Simulation summary

[PBE0] Ca1 Cl4 Cs2 (space group I4/mmm): calculated min. direct gap = 7.203 eV
[DFT-HSE06] 10H-silicon carbide (space group P3m1), uniaxial strain ∥ [0001]: -0.5%: calculated min. direct gap = 4.155 eV [expt.: unstrained SiC (cubic, F-43m): smallest direct gap = 6.0 eV (300 K)]